When Sn2Cd2PbSeTe4 (Cmmm, orthorhombic) is calculated with PET-OMAD-S (machine-learned potential) (remark: doubtful: the cell and its end members may not have kept one structure), the ΔH_mix relative to Sn2Pb3SeTe4 (I4/mmm) and Sn2Cd3SeTe4 (I4/mmm) is 15.40 meV/atom.

We ran r2SCAN+rVV10 on a neutral interstitial H atom in Sn2Te3 (R-3m, rhombohedral) (35-atom host supercell) and found that its maximum host-atom displacement Δr_max is 0.205 Å.

When S on the As site (next to 2 Cu and 2 Ge) in CuGe2As3 (Cm, monoclinic) (substitution level 1/15) is calculated with r2SCAN+SOC, the N(E) within ~0.4 eV of EF is 0.172 states/eV per atom.

When the (010) surface plane of LaCo2Zn5 (Immm, orthorhombic) (thickness t = 10.8 Å) is calculated with r2SCAN+rVV10, the E_vac − EF is 4.1 eV.

When S on the P site (site 1 of 3) in Y2Co12P7 (P-6, hexagonal) (substitution level 1/14) is calculated with r2SCAN+rVV10 (remark: doubtful: the cells may differ in a second way, such as a distortion that only some of them made, so their differences needn't come from the stated change), the N(E) within ~0.4 eV of EF is 0.471 states/eV per atom, the spin polarization near the Fermi level is 18.85 %, the cell spin magnetic moment is 13.1 μB and the highest spin moment of any atom is 1.301 μB.

We ran HSEsol on a (111) film of YbTl3 (about 8 Å thick, with Pb for the outermost Tl) (remark: doubtful) and found that its N(E) within ~0.2 eV of EF is 0.550 states/eV per atom.

When VHfTaC3 (P3m1) is calculated with r2SCAN meta-GGA, the N(E) within ~0.4 eV of EF is 0.353 states/eV per atom.

We ran DFT (PBEsol) on the (100) surface plane of Pb2CdS3 (Imm2, orthorhombic) (thickness t = 4.2 Å) and found that its ionisation energy is 5.1 eV.